First-principles data

formula	case	method	remark	electronic reaction energy [eV]	reaction free energy with each gas at 1 bar (200 °C) [eV]	reaction free energy with each gas at 1 bar (300 °C) [eV]	reaction free energy with each gas at 1 bar (400 °C) [eV]
reaction MoHCp(CO)3(g) + 3/4 CH3OH(g) → Mo(s) + CpH(g) + 3/8 CH2CHCCH(g) + 3/2 CO2(g) + 3/4 HCHO(g)	-	rev-vdW-DF2	this method missed its lab check, putting depositions too far uphill	1.06	-0.18	-0.42	-0.66
reaction IrCp(CO)2(g) + 25/2 O3(g) → Ir(s) + 5 CO2(g) + 2 CO(g) + 25/2 O2(g) + 5/2 H2O(g)	-	r2SCAN+rVV10//rev-vdW-DF2	this method missed its lab check, putting depositions too far uphill	-47.47	-53.13	-54.34	-55.52
the reaction 19/6 NiAl(s) + NiCl2(g) → 5/6 Ni5Al3(s) + 2/3 AlCl3(s)	-	RPBE//rev-vdW-DF2	this method missed its lab check, putting depositions too far uphill	-2.56	-1.48	-1.27	-1.06
reaction Ni(iPr-amd)2(g) + 2 SiH3CH3(g) → NiSi2(s) + 2 CH3CH(CH3)NCCH2(g) + 2 CH3CN(g) + 2 C2H2(g) + 9 H2(g)	iPr-amd: N,N'-diisopropylacetamidinate	rev-vdW-DF2	this method missed its lab check, putting depositions too far uphill	11.22	1.33	-0.35	-2.05